DFT results

crystal & symmetry & system & functional & remark & M$_{tot}$ per cell [μ_B] & maximum atom-resolved spin moment [μ_B] \\
\hline
monoclinic ZnCd$_{2}$SSe$_{2}$ & Cm, monoclinic & Cu at the Zn position (CuZn) (next to 1 S and 3 Se), with 16.7% copper & r²SCAN+D4 & doubtful: the moment doesn't fit the electron count, so bands are partly filled on this k-mesh & 0.793 & 0.293 \\